First-principles data

uncovered (111) face of silver, band of the symmetric Si-C stretch of CH3 bonded to Si (one mode per cell) at the reacting site after the step SiMe3(NMe2) → SiMe3* + NMe2*, 1.2 nm² surface cell
functional: r2SCAN+rVV10
remark: such values missed their lab check in r2SCAN+rVV10; the product may have lower forms
harmonic vibrational frequency: 606 cm-1
harmonic wavenumber after deuteration (H → D): 550 cm-1

4H-SiC(0001), with one OH on each top Si atom, band of the Si-O stretch of OH bonded to Si (the higher in wavenumber of 2 such; one mode per cell) at the reacting site after the step O-H* + Hf(NMe2)4 → O-Hf(NMe2)3* + HNMe2, 1.0 nm² cell
functional: r2SCAN+rVV10
remark: an idealized termination; the product may have lower forms
harmonic vibrational frequency: 913 cm-1
harmonic wavenumber after deuteration (H → D): 910 cm-1